First-principles data

Formula; Space group; Theory; r2SCAN plasma energy including any spin-orbit correction [eV]
half-Heusler MgAuSn; F-43m; the bands' velocities (r2SCAN, with PBEsol's spin-orbit correction); 6.42
Sc4TaRu5; P4/mmm; the bands' velocities (r2SCAN, with PBEsol's spin-orbit correction); 5.68
Sc2TaC2; C2/c; the bands' velocities (r2SCAN, with PBEsol's spin-orbit correction); 2.72
Al2Hf5N3; R-3m; the bands' velocities (r2SCAN, with PBEsol's spin-orbit correction); 3.20
Hf2GeC; P6_3/mmc; the bands' velocities (r2SCAN, with PBEsol's spin-orbit correction); 4.80
WMo; Fd-3m; the bands' velocities (r2SCAN, with PBEsol's spin-orbit correction); 6.88
AcGe2; I4_1/amd; the bands' velocities (r2SCAN, with PBEsol's spin-orbit correction); 3.61
HfZrMo4; F-43m; the bands' velocities (r2SCAN, with PBEsol's spin-orbit correction); 5.08